Calculated properties

According to BEEF-vdW on rescaled rev-vdW-DF2 geometries, Sn substituted for one Si atom in the top plane of the Si-terminated C49-TiSi2(021) surface (axes a < c < b) (remark: the same calculation in rev-vdW-DF2 missed its lab check on pure metals; the real surface would probably be partly covered by its own adatoms) has a formation energy of substitutional Sn on the Si site (relative to bulk solid α-Sn and Si) of -0.30 eV and a solute segregation energy (zero at the corresponding site 5.4 Å deep, negative where this site is more stable) of -2.02 eV.